First-principles data

crystal	space group	system	theory	result	experimental value
ordered In0.5Ga0.5Te	I4/mcm	-	PBE	minimum optical phonon frequency ω_min at the Γ point (imaginary modes negative) -47.21 1/cm	-
ordered Zr0.5Ti0.5O2	Cmmm	-0.8% biaxial strain in the (100) plane	PBE	minimum optical phonon frequency ω_min at the Γ point (imaginary modes negative) -173.2 1/cm; mean electronic dielectric constant ε∞ 6.422; long-wavelength index of refraction (isotropic average) 2.534	Zr0.5Ti0.5O2 (Pbcn): refractive index = 2.2 (film, at 500 nm)
ZrO2	P42/nmc	-3.6% biaxial strain in the (001) plane, other dimensions held	CHGNet 0.3.0 (machine-learned potential)	minimum optical phonon frequency ω_min at the Γ point (imaginary modes negative) 102.1 1/cm	-
Li2PbNAs	P4/mmm	+1% biaxial strain in the (001) plane	MACE-MPA-0 (machine-learned potential)	minimum optical phonon frequency ω_min at the Γ point (imaginary modes negative) -54.54 1/cm	-
4H-copper	P63/mmc	-	PET-OMat-S (machine-learned potential)	minimum optical phonon frequency ω_min at the Γ point (imaginary modes negative) 75.92 1/cm	-
Ca2ZnN2	I4/mmm	-	PBEsol	minimum optical phonon frequency ω_min at the Γ point (imaginary modes negative) 163.1 1/cm	-
VTa2C3	P-3m1	-	MACE-MPA-0 (machine-learned potential)	minimum optical phonon frequency ω_min at the Γ point (imaginary modes negative) 95.67 1/cm	-
Pt2CoCu9	P4/mmm	-	EAM (force field)	minimum optical phonon frequency ω_min at the Γ point (imaginary modes negative) 71.74 1/cm	-